DFT results

## CaMg4Pd2 (space group P42/mnm)
r²SCAN results
mean density of states in a window of roughly ±0.4 eV centred on EF: 0.408 states/eV per atom

## BaAu2Ga2 (space group I4/mmm)
r²SCAN results
mean density of states in a window of roughly ±0.4 eV centred on EF: 0.497 states/eV per atom

## Ag₃In₇Sn₂ (space group P3m1, No. 156), neutral In_Sn (next to 3 Ag, 3 In and 6 Sn), 36-site supercell
HSE06 results
mean density of states in a window of roughly ±0.4 eV centred on EF: 0.345 states/eV per atom

## TaRe₃S₄Te₄ (space group R3m, No. 160)
HSEsol results
mean density of states in a window of roughly ±0.4 eV centred on EF: 0.288 states/eV per atom

## FeCo₂Pt₅Ni₂ (space group P4/mmm, No. 123), Cu_Co, 25% Cu doping
r²SCAN+rVV10 results
mean density of states in a window of roughly ±0.4 eV centred on EF: 0.819 states/eV per atom
spin polarization near the Fermi level: -57.69 %
cell spin magnetic moment: 19.99 Bohr magnetons
max. atomic spin moment ms: 3.292 Bohr magnetons

## Y₂Au₃Al₄Sn (space group C222, No. 21)
r²SCAN+SOC results
mean density of states in a window of roughly ±0.4 eV centred on EF: 0.292 states/eV per atom

## LaZr₄Se₈ (space group R-3m, No. 166), Te_Se (3-fold site), site fraction 1/16
r²SCAN results
mean density of states in a window of roughly ±0.4 eV centred on EF: 0.429 states/eV per atom

## Pb2CdTe3 (space group Immm)
r²SCAN results
mean density of states in a window of roughly ±0.4 eV centred on EF: 0.115 states/eV per atom
modulus of rigidity (Hill average): 21.27 GPa
Young's modulus (Voigt–Reuss–Hill average): 55.06 GPa
νH: 0.294
longitudinal sound velocity vl (polycrystalline): 3.074 km/s
speed of sound (shear waves, polycrystal): 1.661 km/s